First-principles data

When Al16MgNi7O32 [#8] is calculated with r2SCAN+U, the shear modulus is 59 GPa and the Young's modulus is 160 GPa.
When AuNa3Se2 [#167] is calculated with r2SCAN+rVV10, the formation energy is -1.00 eV/atom.
When Pd3B [Pnma] is calculated with r2SCAN meta-GGA, the shear modulus is 56 GPa and the Young's modulus is 153 GPa.
When a neutral C-site vacancy (V_{C}) in C4HfNb5 [#12] (C-rich regime) is calculated with r2SCAN meta-GGA, the formation energy is 1.81 eV.
We ran r2SCAN+rVV10 on TlLa2I2 [R-3m] and found that its volume is 38.9 Å³/atom.
We ran r2SCAN meta-GGA on chalcopyrite lithium gallium ditelluride [#122] and found that its formation energy is -0.74 eV/atom.
We ran r2SCAN meta-GGA on Mn6AlSi [P4/mmm] and found that its volume is 12.7 Å³/atom.
When Nb8O32Pr7V [#5] is calculated with r2SCAN meta-GGA (remark: 4f moments left out; the magnetic order is undecided), the net magnetic moment is 0.04 μB/atom.
When the (1 1 0) facet of AuLa3O [#221] is calculated with r2SCAN+rVV10 (remark: perhaps lowered by a distortion), the surface energy is 0.88 J/m2.
When the (011) surface of Na4Ge2Te5 [P-1] is calculated with r2SCAN+rVV10, the surface energy is 0.34 J/m2.
We ran r2SCAN meta-GGA on the (103) surface of Y7ScV8O32 [I-4] and found that its surface energy is 1.07 J/m2.
When MnFe4In [P-1] is calculated with r2SCAN meta-GGA, the mean energy of a set of vacancies is 1.40 eV.
We ran HSE06 hybrid DFT on Be3Se4Zn [#121] and found that its theoretical band gap is 3.53 eV.
When D0a Ni3Ta (species: O2) is calculated with r2SCAN meta-GGA, the energy given off on taking up O2 is 7.58 eV per molecule and the mass that the first step takes up as O2 is 11.2 %.
We ran r2SCAN meta-GGA on CuDyGe [#186] and found that its elongation of the equilibrium shape is 1, its flatness of the equilibrium shape is 1.18, its mean surface energy of the equilibrium shape is 1.41 J/m², its formation energy of a 5 nm particle is -0.564 eV per atom and its sphericity of the equilibrium shape is 0.94.
We ran r2SCAN meta-GGA on the (10-1) surface of GdB3O6 [C2/c] and found that its surface energy is 0.52 J/m2.
We ran r2SCAN meta-GGA on Co4Si3Zn [#146] and found that its formation energy is -0.34 eV/atom.
We ran DD-r2SCANH with spin-orbit coupling on CaGa3LaO7 [#4] and found that its excess of the least direct gap over the band gap by DD-r2SCANH is 0.00 eV.
We ran r2SCAN meta-GGA on the (1 0 -1) facet of Fe8Ni [#12] and found that its surface energy is 2.68 J/m2.
We ran HSE06 hybrid DFT on Mg2GeSiP4 [I-4] and found that its theoretical band gap is 2.10 eV.
We ran r2SCAN meta-GGA on the (1 1 1) facet of InIrZn [#47] and found that its work function is 4.58 eV.
When interstitial H (H_{i}) in Te4V [#124] is calculated with r2SCAN+rVV10, the binding energy of one added H atom is -0.77 eV, the volume that one added H atom takes up is 4.4 Å³ and the change of the cell's net moment with one H atom added is 3 μB.
We ran HSE06+D3 on Mg2TeI2 [R-3m] and found that its theoretical least direct gap is 3.22 eV, its theoretical band gap with spin-orbit coupling is 2.04 eV, its density is 4.90 g/cm³ and its energy above competing phases is 12 meV/atom.
We ran the study of adsorption in HSE06 (starting from r2SCAN's structures) on the (1 0 1) facet of Bi4O11Ta2 [#2] and found that its adsorption energy of CO by HSE06 is -0.08 eV.
We ran r2SCAN meta-GGA on a neutral N vacancy in Ti4BN2 [C2/m] (N-rich) and found that its formation energy is 4.39 eV.
We ran r2SCAN+rVV10 on Zn2Si2SbAs3 [C2] and found that its formation energy is -0.18 eV/atom.
When ScPdGe [P-62m] is calculated with r2SCAN+rVV10, the shear modulus is 63 GPa and the Young's modulus is 164 GPa.
We ran r2SCAN+rVV10 on Br6Pb4S [#8] and found that its formation energy is -0.96 eV/atom.
We ran r2SCAN meta-GGA on GdRhIn2 [Cmcm] and found that its formation energy is -0.71 eV/atom.
When BiMgScSe4 [#10] is calculated with HSE06 hybrid DFT, the theoretical least direct gap is 1.87 eV and the theoretical band gap with spin-orbit coupling is 1.24 eV.
When the (1 0 3) facet of Cu2Ge2Y [#139] is calculated with r2SCAN meta-GGA, the work function is 4.13 eV.
When AsTeS2 [P1] is calculated with r2SCAN meta-GGA, the volume is 31.7 Å³/atom.